CuCo7 (P4/mmm), -1% biaxial strain in the (001) plane by MEAM (force field) => strain energy Es 1.825 meV/atom, avg. in-plane stress (+ = tension) -2.632 GPa
orthorhombic NiPdPtRu (Pmmm, No. 47) by GGA-PBE => density of states within about 0.2 eV of the Fermi energy 1.514 states/eV per atom
orthorhombic perovskite SnCdO₃ by PBE+D3(BJ) => atomic volume 12.6 Å³ per atom
orthorhombic Pt₄GeSi₃ (Cmc2₁, No. 36), (001) plane strained biaxially by +1% by TPSS => density of states within about 0.4 eV of the Fermi energy 0.269 states/eV per atom
monoclinic Al₇Cu (C2/m, No. 12) by PET-OMat-S (machine-learned potential) => atomic volume 15.7 Å³ per atom
Al4PAsSb2 (P3m1) by LDA => atomic volume 24.9 Å³ per atom
RuCoSi2 (P4/mmm) by TPSS => enthalpy of formation -0.58 eV atom⁻¹
trigonal Al₃InN₄ (P3m1, No. 156) by GGA-PBEsol => static dielectric constant ε0 9.8
Cd5SnS2Se4 (P3m1) by r2SCAN+D3(BJ) (remark: doubtful: it includes the strain energy of another functional's geometry) => enthalpy of formation -0.64 eV atom⁻¹
orthorhombic Zr₃SrBa₂O₉ (Cmmm, No. 65) by HSEsol => computed lowest direct bandgap 4.933 eV
Hf2ZrS6 (P-3m1) by GGA-PBE (remark: doubtful: it includes the strain energy of another functional's geometry) => enthalpy of formation -1.58 eV atom⁻¹
tetragonal Pb₄SeTe₃ (P4/mmm, No. 123) by r²SCAN => atomic volume 33.6 Å³ per atom
CdO, two-dimensional crystal, under an in-plane biaxial strain of +1.2% by PBE+D3(BJ) (remark: doubtful: the cell's symmetry or starting geometry may have kept it from a lower structure) => E_vac − EF 4.15 eV
rhombohedral MgBaC₂O₆ (R3̄m, No. 166), (101̄0) plane strained biaxially by +0.75% by GGA-PBE => electron effective mass m* 0.96 m₀
trigonal WTiCN (P3m1, No. 156), uniaxial strain ε = -3% along [0001] by LDA => net magnetization 0.00 μB/atom
Mg2SSe (P3m1) by LDA => enthalpy of formation -1.30 eV atom⁻¹
ScNbNi2 (Pm), +1.5% uniaxial strain along [001] by GGA-PBE => atomic volume 15.4 Å³ per atom
monoclinic Al₄LuSrGe₄ (P2/m, No. 10), +2.4% equibiaxial strain in (001), other strain components zero by GGA-PBEsol => computed energy gap 0.00 eV
tetragonal TiHfPb₂O₆ (P4mm, No. 99) by MACE-MPA-0 (machine-learned potential) => atomic volume 13.8 Å³ per atom
orthorhombic CrCa₂PO₆ (Cmc2₁, No. 36) by PBE+U => unit cell dimension a 8.945 Å, unit-cell edge length b 11.45 Å, cell length c 5.348 Å
monoclinic ReCsN₂F₂ (C2/c, No. 15) by PBE0@PBE => computed energy gap 2.65 eV
orthorhombic CrCa₂SbO₅ (Ima2, No. 46) by PBE+U => atomic volume 13.8 Å³ per atom
cubic VN (Fm3̄m, No. 225), in the unit cell of NbN by GGA-PBEsol => density of states within about 0.2 eV of the Fermi energy 1.260 states/eV per atom, spin polarisation of the electronic states near the Fermi level 40.57 %, largest single-site spin moment (m_max) 0.618 μ_B
monoclinic Pt₃Ti₅Si₈ (Pm, No. 6) by LAK (remark: doubtful: it includes the strain energy of another functional's geometry) => enthalpy of formation -0.52 eV atom⁻¹